{"formula": "HfNiSi3(100) surface", "sg": "Cmmm, no. 65", "case": "7.7 Å film", "xc": "PET-OMat-S (machine-learned potential)", "surface energy σ [J m-2]": 1.4}
{"formula": "Pd2Sn", "sg": "P-62m", "case": "(10-10) surface, 6.4 Å film", "xc": "DFT (PBEsol)", "surface energy σ [J m-2]": 1.4}
{"formula": "Fe2Ni", "sg": "Cmcm", "case": "(001) surface, 3.4 Å film", "xc": "DFT (PBEsol)", "surface energy σ [J m-2]": 2.6}
{"formula": "TaV2Ge6(001) surface", "sg": "C222, no. 21", "case": "13.2 Å film", "xc": "DFT (r2SCAN)", "surface energy σ [J m-2]": 1.4}
{"formula": "AuAl(010) surface", "sg": "Pnma, no. 62", "case": "7.0 Å film", "xc": "DFT (r2SCAN)", "surface energy σ [J m-2]": 1.2}
{"formula": "SrPtZn(100) surface", "sg": "P4/nmm, no. 129", "case": "8.7 Å film", "xc": "rev-vdW-DF2", "remark": "doubtful: it includes the strain energy of another functional's geometry", "surface energy σ [J m-2]": 0.9}
{"formula": "CaYAuSn(110) surface", "sg": "F-43m, no. 216", "case": "5.2 Å film", "xc": "DFT (LDA)", "remark": "doubtful: it includes the strain energy of another functional's geometry", "surface energy σ [J m-2]": 0.8}
{"formula": "ordered MgIn0.75Ga0.25(110) surface", "sg": "P4/mmm, no. 123", "case": "11.3 Å film", "xc": "hybrid DFT (HSE06)", "remark": "doubtful: it includes the strain energy of another functional's geometry", "surface energy σ [J m-2]": 0.7}
{"formula": "Na3BrI2(100) surface", "sg": "Immm, no. 71", "case": "11.0 Å film", "xc": "hybrid DFT (HSE06)", "surface energy σ [J m-2]": 0.2}
{"formula": "MgNi6Ge6(10-11) surface", "sg": "P6/mmm, no. 191", "case": "11.4 Å film", "xc": "PET-OMat-S (machine-learned potential)", "surface energy σ [J m-2]": 1.0}
{"formula": "ZnAl(110) surface", "sg": "P4/mmm, no. 123", "case": "6.0 Å film", "xc": "DFT (PBEsol)", "surface energy σ [J m-2]": 1.1}
{"formula": "Mg2CdZn2Se5", "sg": "I-4m2", "case": "(100) surface, 8.2 Å film", "xc": "r2SCAN-L", "remark": "doubtful: it includes the strain energy of another functional's geometry", "surface energy σ [J m-2]": 0.4}
{"formula": "Ir2PdNi", "sg": "R-3m", "case": "(11-20) surface, 8.1 Å film", "xc": "SOGGA", "remark": "doubtful: it includes the strain energy of another functional's geometry", "surface energy σ [J m-2]": 2.9}
{"formula": "Na2CrO4(100) surface", "sg": "I-42m, no. 121", "case": "5.5 Å film", "xc": "r2SCAN+rVV10", "surface energy σ [J m-2]": 0.3}
{"formula": "MgHgBeS3(11-20) surface", "sg": "P3m1, no. 156", "case": "7.7 Å film", "xc": "r2SCAN+rVV10", "remark": "doubtful: it includes the strain energy of another functional's geometry", "surface energy σ [J m-2]": 0.4}
{"formula": "HfCoAl(10-10) surface", "sg": "P-62m, no. 189", "case": "5.9 Å film", "xc": "BLYP", "remark": "doubtful: it includes the strain energy of another functional's geometry", "surface energy σ [J m-2]": 1.7}